Computed values

Calculations on the HfSSe-on-SnS₂ bilayer with the HfSSe layer ordered Se-Hf-S upward, in the intermediate stacking midway between AbC AbC and AbC BcA (anion positions in capital letters, lowest plane first, strained to remove the lattice mismatch) with HSE06-D3(BJ) on r2SCAN+rVV10 geometries (remark: not checked against measurements; sensitive to the layer spacing, which this method didn't relax) yield a relative energy with respect to AbC AbC stacking of 33.32 meV per unit cell.
With HSE06, we obtain for an As vacancy near the Al₂O₃/cation-terminated In₀.₅Ga₀.₅As(001) interface (d = 2.0 Å from interface 1 on the In₀.₅Ga₀.₅As side, upper In₀.₅Ga₀.₅As (001) face with cation termination contacting Al₂O₃, 2×Ga + 2×In coordination) (remark: one site in one model) a net magnetic moment (spin only) in charge state +3 of 0.00 Bohr magnetons and a min. Ga-In distance across vacancy (charge state +3) of 5.06 angstrom.
With BEEF-vdW on rescaled rev-vdW-DF2 geometries, we obtain for S absorbed interstitially just under the (100) surface of Cu (S coverage of 1.7 atoms/nm², most favorable site 2.15 to 4.3 Å beneath the surface) (remark: the same calculation in rev-vdW-DF2 missed its lab check on pure metals) an absorption energy (S referenced to gas-phase H₂S − H₂, negative = exothermic) of 2.25 eV and an energy referenced to sulfur adsorbed on the surface of 3.83 eV.
With binary-encounter-Bethe (BEB) theory on G0W0 levels//ωB97X-D3(BJ), we obtain for gaseous CH2CHO (name: vinoxy radical) (remark: this method missed its lab check) a maximum of the total ionization cross section σ_ion(E) for electron collisions of 6.36 Å².